Calculations on Na2PbSb2 (Ibam) with DFT-PBEsol yield a cell volume per atom of 32 Å3/atom. Calculations on epsilon-Ti2N (P42/mnm) (-3% biaxial strain in the (110) plane) with DFT-r2SCAN (remark: without LO-TO splitting) yield a maximum zone-center phonon frequency (no LO-TO splitting) of 727 1/cm. With SevenNet-l3i5 (machine-learned potential), we obtain for PdB (I4/mmm) a lowest zone-center optical phonon frequency (negative if imaginary) of 122.1 1/cm. Calculations on BaFeRhP2 (I-4m2) with DFT (LDA) yield a cell volume per atom of 18 Å3/atom. Calculations on LaInF6 (Fm-3m) ((001)-plane biaxial strain: +2%) with DFT-HSE06 yield a lowest zone-center optical phonon frequency (negative if imaginary) of 57.13 1/cm. With optB88-vdW, we obtain for sellaite (MgF2) (shear strain of +1.5% between the [001] and [110] directions) an E_strain of 0.448 meV/atom and a shear stress τ of 0.811 GPa. Calculations on PbGe2Si5 (Cm) (using the Sn2PbSi5 cell parameters) with r²SCAN+SOC yield a calculated energy band gap of 0.0 eV. Calculations on CdZnGe (Cmcm) with BEEF-vdW (remark: doubtful: it relaxed to a cell whose proportions differ from the given one's by over 8%) yield a cell volume per atom of 23 Å3/atom.